Computed values

* BaCuSn3 (space group I4mm), +1% biaxial strain in the (100) plane: HSE average volume per atom 27.0 Å3/atom
* TiZn5 (space group No. 10): r²SCAN electronic density of states near the Fermi level (within about 0.4 eV) 0.434 states/eV per atom, highest Γ-point phonon frequency of the simulation cell 273.6 cm^-1
* Pt3Rh (space group No. 221): MS0 average volume per atom 14.4 Å3/atom
* TiCuZnIn (space group F-43m): GGA-PBEsol Drude plasma energy ħω_p averaged over directions 3.441 eV, ρ_0λ averaged over transport directions 15.93 10⁻¹⁶ Ω m², Poisson's ratio (Voigt–Reuss–Hill average) 0.348, speed of sound (longitudinal, polycrystalline) 4.675 km s⁻¹, polycrystalline shear wave velocity 2.259 km s⁻¹, elastic Debye temperature θ_D 303.8 K